Computed values

According to MACE-MPA-0 (machine-learned potential), Ti₃Pt₃GeSi₂ (space group No. 189) has an E_form of -0.9 eV per atom.
At the PBEsol level, Cu₂TaNbO₆ (space group No. 148) shows an E_form of -2.0 eV per atom.
According to PBE, RbYTe₂ (space group No. 194) (remark: doubtful: it includes the strain energy of another functional's geometry) has an E_form of -1.4 eV per atom.
According to SevenNet-0 (machine-learned potential), LuCdSn (space group No. 216) has an E_form of -0.3 eV per atom.